Simulation summary

ωB97X-D3(BJ) predicts that the transition state of the gas-phase abstraction CuCl + H → Cu + HCl (doublet pathway) has an imaginary frequency magnitude of 1030 cm^-1, a Cu–H bond length (additional bond between the reactants) of 1.58 Å, a MBO(Cu–H) for the additional bond between reactants 1 and 2 of 0.63, a Hirshfeld fragment charge (first reactant) of 0.01 e and a fragment spin population of reactant 1 of 0.84.